First-principles data

## tetragonal As2KPt4Si in P4/mmm, #123
r²SCAN results
E_form: -0.61 eV atom⁻¹

## orthorhombic Co3GeSi2 in Pnma, #62
r²SCAN results
largest atomic magnetic moment: 0.82 μB
saturation magnetic polarisation Js: 0.00 T
absolute value of the spin polarization at EF: 0.0 %
energy of the lowest non-ferromagnetic order relative to the ferromagnetic state: -34 meV per magnetic atom

## cubic intermetallic LuPtAu in F-43m, #216
PBE results
E_form: -0.80 eV atom⁻¹

## monoclinic cesium nickel selenide (Cs2NiSe6) in C2/m, #12
r2SCAN+rVV10 results
volume: 31.8 Å^3/atom

## In3(PO4)2 in I-43d
an optimally tuned hybrid (PBE-based) results
optimally tuned αSR: 40.1 %
Wannier function spread (tuning orbital): 2.23 Å²

## orthorhombic manganese iron boride (MnFe3B) in Pmmn, #59
r²SCAN results
E_form: -0.17 eV atom⁻¹

## monoclinic GeNa2Se3 in C2/m, #12
r²SCAN results
volume: 28.6 Å^3/atom

## CaIr2P2 in P3221
HSE06 results
theoretical bandgap energy: 0.73 eV

## spinel FeMn2O4 in I41/amd, #141
r2SCAN+U results
E_form: -1.90 eV atom⁻¹

## orthorhombic sodium triselenide in Cmc21, #36
r2SCAN+rVV10 results
theoretical bandgap energy: 0.81 eV

## tetragonal rubidium lutetium silver telluride (RbLuAgTe4) in P4/nmm, #129
r2SCAN+rVV10 results
ρ: 6.85 g/cc
decomposition energy (negative if stable): 51 meV/atom
cohesive energy (E_coh): 3.52 eV atom⁻¹
D(EF): 0.25 per eV per atom

## Au2ReCl6 in P21/c
r2SCAN+rVV10 results
net magnetic moment μ: 0.00 μ_B/atom

## hexagonal niobium cobalt beryllium phosphide (Nb3Co3Be2P) in P-6, #174
r²SCAN results
ρ: 7.55 g/cc
cohesive energy (E_coh): 5.42 eV atom⁻¹
D(EF): 0.40 per eV per atom

## hexagonal silver hafnium oxide (Ag2Hf3O7) in P63, #173
HSE06 results
theoretical smallest valence-to-conduction band separation at the same k-point: 3.70 eV
theoretical energy gap including spin-orbit interaction: 3.65 eV
ρ: 9.32 g/cc
decomposition energy (negative if stable): 176 meV/atom

## rhombohedral magnesium ferrite in R3m, #160
r2SCAN+U results
ρ: 4.45 g/cc
decomposition energy (negative if stable): 31 meV/atom
observed: MgFe2O4 (cubic, Fd-3m): density 4.52 g/cm³

## cubic intermetallic KBaBi in F-43m, #216
HSE06 results
theoretical smallest valence-to-conduction band separation at the same k-point: 1.73 eV

## hexagonal Eu3F5I in P-6m2, #187
r2SCAN+U, with Eu²⁺ and U = 5 eV results
lowest-lying empty 4f level position calculated with r2SCAN + Hubbard U: 12.1 eV
highest filled 4f level in r2SCAN+U: 1.6 eV

## tetragonal Br2Cl2Cs2Cu in I4/mmm, #139
r2SCAN+rVV10 results
bulk modulus: 22 GPa

## monoclinic strontium calcium chloride (SrCa2Cl6) in C2/c, #15
r2SCAN+rVV10 results
E_form: -2.81 eV atom⁻¹

## La2Ni2O5 in Cmmm
r2SCAN+U results
net magnetic moment μ: 0.00 μ_B/atom

## monoclinic ordered Rb0.5Li0.5F in C2/c, #15
r2SCAN0 results
E_form: -3.07 eV atom⁻¹

## hexagonal mercury oxide in P63/mcm, #193
r2SCAN+rVV10 results
net magnetic moment μ: 0.00 μ_B/atom

## monoclinic lithium scandium chloride (Li3ScCl6) in C2/m, #12
PBE results
ρ: 2.13 g/cc
decomposition energy (negative if stable): 30 meV/atom
cohesive energy (E_coh): 3.72 eV atom⁻¹

## tetragonal Ba3BrTe4V in I4/mcm, #140
PBE results
E_form: -1.38 eV atom⁻¹

## (C2H3N)2(Br2) in C2/m
a fit to the RPA's screening (on r2SCAN's bands) results
reciprocal screening length: 1.24 Å⁻¹

## K3OBr in Pm-3m
HSE06 results
theoretical bandgap energy: 2.20 eV

## Ca4CoO5 in R-3m
r2SCAN+U results
ρ: 3.88 g/cc

## IrSbSe in Pca21
r2SCAN+rVV10 results
E_form: -0.55 eV atom⁻¹

## TiVF6 in P312, double counting: following, kelvin: 600
PBEsol+DMFT at 600 K results
smaller of the magnetic-ion shares of the valence and conduction band edge states in DMFT, taken as 0 when no gap exists or a wide band sets it: 1 %

## BaSiOTeSe in P212121
HSE06+D3 results
net magnetic moment μ: 0.00 μ_B/atom

## monoclinic FeHO4V in Cc, #9
r2SCAN+U results
volume: 9.1 Å^3/atom

## ZrCuSiAs-type AsLaMnO in P4/nmm, #129
r²SCAN results
E_form: -2.20 eV atom⁻¹